DFT results

r2SCAN run on Be2Sb2O7 (space group P-1) finished: cell volume per atom = 10.2 Å3/atom
r2SCAN+rVV10 run on InCu3O3 (space group P-1) finished: cell volume per atom = 12.2 Å3/atom
r2SCAN run on MnMoC (space group Pna2_1) finished: cell volume per atom = 11.7 Å3/atom
r2SCAN run on Cr2CAs (space group R-3m) finished: cell volume per atom = 12.1 Å3/atom